Q: What does r2SCAN give for the (3 3 1) surface plane of Ba<sub>2</sub>CoH<sub>6</sub> (space group Fm-3m, #225)?
A: The E<sub>surf</sub> is 0.54 J/m2.

Task: estimate the r2SCAN result for the (0 1 1) surface plane of LiAg<sub>3</sub>O<sub>2</sub> (space group Ibam, #72).
Answer: E<sub>surf</sub> 0.89 J/m2

Q: What does r2SCAN give for the (100) surface of ZrIrSi (space group Pnma)?
A: The E<sub>surf</sub> is 2.40 J/m2.

Q: What does r2SCAN give for the (1 1 0) surface plane of Ag<sub>2</sub>HgSiSeS<sub>3</sub> (space group Cm, #8)?
A: The E<sub>surf</sub> is 0.30 J/m2.